Calculated properties

[DFT (r2SCAN)] Ga3Au2Ba in C2/m: resistivity times mean free path along worst axis = 41.8 ×10⁻¹⁶ Ω m²
[DFT (r2SCAN)] Co2Eu2O2SeS in P3m1: mean Bader charge (Eu) = 1.67 e, mean Bader charge (Co) = 0.83 e, mean Bader charge (O) = -1.34 e, mean Bader charge (Se) = -1.10 e, mean Bader charge (S) = -1.22 e
[hybrid DFT (HSE06)] C12H17ClN3O6 in Fdd2: sizes of the largest moments within atomic spheres (O) = 0.20 μB, sizes of the largest moments within atomic spheres (N) = 0.14 μB
[DFT (r2SCAN)] La6Al2C in Fm-3m: bulk over shear modulus = 1.43, longitudinal sound speed = 3.70 km/s, transverse sound speed = 2.22 km/s, mean sound speed = 2.46 km/s, Debye temperature = 237 K, minimum lattice thermal conductivity = 0.48 W/(m K)